Calculated properties

sphalerite-type CdTe, V_Cd-V_Cd pair, charge -2, atom: Te with 1 Te at 2.81 Å and 2 Cd at 2.89 Å, 2.1 Å from the defect; r2SCAN; Te Bader charge q (ground state) -0.22 e; change in Te Bader charge relative to the perfect crystal 0.38 e